Computed values

At the r2SCAN+rVV10 level, the short-circuited ZrB2/wz-Ga0.67Sc0.33N/ZrB2 heterostructure (B-terminated electrodes, all layers (0001)-oriented) (8 cation planes thick, ordered alloy with zigzag chains of the rarer cation, AlB2-type ZrB2 strained to fit the film, abrupt single-domain model, planes counted from the interface that the polarization points away from) (remark: not checked against measurements) shows a DOS at the Fermi level in cation layer 7 of 0.0060 per eV per cation and a DOS at the Fermi level in cation layer 8 of 0.046 per eV per cation.

According to r2SCAN+rVV10, a (001)-oriented tetragonal PbZr0.5Ti0.5O3 film (P4mm) sandwiched between shorted oxygen-terminated RuO2(101) electrodes (11 cation planes thick, ending in (Zr,Ti)O2, ordered alloy, rutile RuO2 strained to fit the film, abrupt single-domain model, planes counted from the interface that the polarization points away from) (remark: not checked against measurements; the electrode is strained by up to 5.5%; an electrode reconstructed) has a DOS at the Fermi level in cation layer 7 of 3.5e-05 per eV per cation, a DOS at the Fermi level in cation layer 8 of 0.00017 per eV per cation, a DOS at the Fermi level in cation layer 9 of 0.0010 per eV per cation, a DOS at the Fermi level in cation layer 10 of 0.0065 per eV per cation and a DOS at the Fermi level in cation layer 11 of 0.037 per eV per cation.

At the r2SCAN+rVV10 level, the short-circuited TiN(111)/Pca2_1-Hf0.5Zr0.5O2(001)/TiN(111) heterostructure with each electrode terminated by its Ti plane (8 cation planes thick, ordered alloy, rock-salt TiN strained to fit the film, abrupt single-domain model, polarization counted from cubic fluorite, with 1/2 O removed and 1/2 N added for each outermost cation at its top interface, polarized away from the top interface, planes counted from the interface that the polarization points away from) (remark: not checked against measurements; the film became distorted at an interface) shows a DOS at the Fermi level in cation layer 7 of 0.059 per eV per cation and a DOS at the Fermi level in cation layer 8 of 0.33 per eV per cation.